Calculated properties

According to PBEsol on HSE06 geometries, a Sn_Si-Oᵢ pair in low quartz (silica) (charge +1, spin 1/2, about C1 symmetry, nucleus: Si with 4 O at 1.60 to 1.62 Å, 3.5 Å from the atom with the most spin) (remark: the isotropic part lacks core polarization) has an isotropic part of the ²⁹Si hyperfine tensor of 1.07 MHz and an anisotropic ²⁹Si hyperfine constant b (A∥ = a + 2b) of -0.29 MHz.
At the ωB97X-D3(BJ) level, gaseous InH2(OSiMe3)⁺ (doublet, cation of: dihydrido(trimethylsiloxo)indium) shows a center-to-ligand In-H separation of 1.683 Å, a r(In-O) of 2.070 Å, a bond angle ∠(H–In–H) of 149 ° and an angle between the In–H and In–O bonds of 105 °.